crystal	space group	system	method	CBM depth below vacuum [eV]
Ba2CuGe2O7(100)	P-42_1m	d_slab = 4.2 Å	r²SCAN	3.48
GdCuS2(100)	P2_1/c	d_slab = 12.5 Å	HSE	3.11
lanthanum triiodide	Cmcm	two-dimensional structure, 2-layer stack	r2SCAN+D3(BJ)	3.86
InGaTe3(010)	P2_1/c	d_slab = 8.1 Å	HSE	4.06